Calculated properties

Calculations on ZnNi₂Si [P4/mmm] with r²SCAN yield a N(E_F) of 0.36 per eV per atom.

Calculations on Pt3In2 [P63/mmc] with r²SCAN yield a N(E_F) of 0.14 per eV per atom.

Calculations on Sn₇Cr₈La₂₁C₁₂ [R3m] with r²SCAN yield a N(E_F) of 0.18 per eV per atom.

Calculations on CoCrNb [Imma] with r²SCAN yield a N(E_F) of 0.98 per eV per atom.

With r²SCAN, we obtain for AlZnLa [Imma] a N(E_F) of 0.55 per eV per atom.

Calculations on In₂Pd₂Ca₃ [Pbcm] with r²SCAN yield a N(E_F) of 0.42 per eV per atom.

Calculations on La2AgAu2 [P4/mbm] with r²SCAN yield a N(E_F) of 0.84 per eV per atom.

With r²SCAN, we obtain for Zn₂Fe₆CN [C2/m] a N(E_F) of 0.51 per eV per atom.

With r²SCAN, we obtain for Ga₂Au₄Ag₃ [C2/m] a N(E_F) of 0.26 per eV per atom.

Calculations on BiAu₅Pd₄ [C2/m] with r²SCAN yield a N(E_F) of 0.31 per eV per atom.

With r2SCAN+rVV10, we obtain for La₄SiSe₂S [P2/m] a N(E_F) of 0.41 per eV per atom.

Calculations on TiNb4S8 [P63/mmc] with r²SCAN yield a N(E_F) of 0.22 per eV per atom.

With r²SCAN, we obtain for Al₃GaAu₄Ca₂ [P4̄m2] a N(E_F) of 0.38 per eV per atom.

With r2SCAN+rVV10, we obtain for Na₂Po₅ [C2/m] a N(E_F) of 0.42 per eV per atom.

Calculations on Mn₂AgSe₄ [P2/m] with r²SCAN yield a N(E_F) of 0.31 per eV per atom.

Calculations on Al₁₆Pd₉La₂ [Immm] with r²SCAN yield a N(E_F) of 0.26 per eV per atom.

Calculations on Nb12Pd3In [Pmmm] with r²SCAN yield a N(E_F) of 1.24 per eV per atom.

Calculations on MoV₂O₆ [P4₂/mnm] with r2SCAN+U yield a N(E_F) of 0.17 per eV per atom.

With r²SCAN, we obtain for Sn₂ZnCuBa [I4̄m2] a N(E_F) of 0.33 per eV per atom.

Calculations on Sn₂Cu₅S₇ [Cc] with r²SCAN yield a N(E_F) of 0.38 per eV per atom.

With r²SCAN, we obtain for V₄Cr₂Se₉ [C2/c] a N(E_F) of 0.31 per eV per atom.

Calculations on Tl2U3OsO12 [Cm] with r²SCAN yield a N(E_F) of 0.52 per eV per atom.

With r²SCAN, we obtain for Sc₆GeSi₂S₃ [C2/m] a N(E_F) of 0.23 per eV per atom.

With r²SCAN, we obtain for Au₂PdMg₃Y₃ [P6̄2m] a N(E_F) of 0.81 per eV per atom.

With r²SCAN, we obtain for Al₃ZnLa₁₂ [P4/mmm] a N(E_F) of 1.24 per eV per atom.

With r²SCAN, we obtain for C36 HfZn2 [P63/mmc] a N(E_F) of 0.40 per eV per atom.

With r2SCAN+rVV10, we obtain for ScPdBaTe₃ [P2₁/m] a N(E_F) of 0.31 per eV per atom.

With r²SCAN, we obtain for IrRhLaP₂ [P4/nmm] a N(E_F) of 0.49 per eV per atom.

With r²SCAN, we obtain for ZrSe [Pnma] a N(E_F) of 0.31 per eV per atom.

With r²SCAN, we obtain for Ni₂NbMg [Fm3̄m] a N(E_F) of 0.94 per eV per atom.

With r²SCAN, we obtain for Mn₄MoV₅ [P4/mmm] a N(E_F) of 0.43 per eV per atom.

With r²SCAN, we obtain for RhNiLaCa [Amm2] a N(E_F) of 0.26 per eV per atom.